rhombohedral IrCo [#160] by optB88-vdW (remark: not the ground state) -> density of states within about 0.4 eV of the Fermi level 1.328 states/eV per atom, spin polarisation near the Fermi level -18.80 %, largest spin moment on one atom 1.637 μB
Y8GeAs4S3 [R-3m] by PBEsol -> density of states within about 0.4 eV of the Fermi level 0.242 states/eV per atom
orthorhombic Ca2CuO3 [#71], As atom occupying an O lattice site (next to 1 Cu), substituted fraction x = 1/15 by r²SCAN -> density of states within about 0.4 eV of the Fermi level 0.226 states/eV per atom
Sc2TiSnN [P4/mmm], Fe substituting for Sn, 12.5% Fe by r²SCAN+rVV10 (remark: doubtful: the cells may be in different spin or electronic states, so their differences needn't come from the stated change) -> density of states within about 0.4 eV of the Fermi level 0.608 states/eV per atom
orthorhombic MnCu6Ga [#38], Cd atom occupying a Ga lattice site, substituted fraction x = 1/4 by r²SCAN -> density of states within about 0.4 eV of the Fermi level 0.329 states/eV per atom, net spin moment of the cell 0.099 μB, largest spin moment on one atom 4.085 μB
CrB-type NiB, P atom occupying a B lattice site, substituted fraction x = 1/12 by LDA -> density of states within about 0.4 eV of the Fermi level 0.386 states/eV per atom
tetragonal Ta2Se [#129], Pb atom occupying a Ta lattice site (13-fold site), substituted fraction x = 1/16 by HSE06 -> density of states within about 0.4 eV of the Fermi level 0.365 states/eV per atom
Ir3Fe3Ni [Cmcm] by PBEsol (remark: not the ground state) -> density of states within about 0.4 eV of the Fermi level 1.237 states/eV per atom, spin polarisation near the Fermi level 3.11 %, shear modulus (Hill average) 139.8 GPa, Young's modulus (Hill average) 350.7 GPa, largest spin moment on one atom 2.164 μB, energy of mixing from Ir3Ni4 and Ir3Fe4 in the I4/mmm structure -23.26 meV/atom
rhombohedral Sc2Co3Ga [#166], Zr atom occupying a Sc lattice site, substituted fraction x = 1/8 by r²SCAN -> density of states within about 0.4 eV of the Fermi level 1.161 states/eV per atom
rhombohedral LiBa5Nb4O15 [#166], N atom occupying an O lattice site (site 1 of 3), substituted fraction x = 1/15 by r²SCAN+D3(BJ) -> density of states within about 0.4 eV of the Fermi level 0.000 states/eV per atom
rhombohedral Sr3Pd7In2 [#166] by r²SCAN -> density of states within about 0.4 eV of the Fermi level 0.412 states/eV per atom
PtPd3In4 [R-3m] by r²SCAN+SOC -> density of states within about 0.4 eV of the Fermi level 0.342 states/eV per atom
orthorhombic LaCu4Al8 [#71], neutral Cu-site vacancy, simulation box of 26 atoms by HSE06 -> density of states within about 0.4 eV of the Fermi level 0.227 states/eV per atom
RuO2 [Pa-3], Bi substituting for Ru, 1 in 8 by PBEsol -> density of states within about 0.4 eV of the Fermi level 0.579 states/eV per atom
CaMg5AlGa [C2/c] by BEEF-vdW -> density of states within about 0.4 eV of the Fermi level 0.383 states/eV per atom
tetragonal BaPdN [#131], neutral H at an interstitial site, simulation box of 24 atoms by mBEEF -> density of states within about 0.4 eV of the Fermi level 0.439 states/eV per atom